[OFR2] tetragonal CaRuCuSi₂ (I4̄m2): energy of formation = -0.51 eV per atom
[GGA-PBEsol] Fe3CoPd4 (C2/m): density of states within about 0.2 eV of the Fermi level = 0.728 states/eV per atom, spin polarisation near the Fermi level = -60.60 %, largest spin moment on one atom = 2.930 μB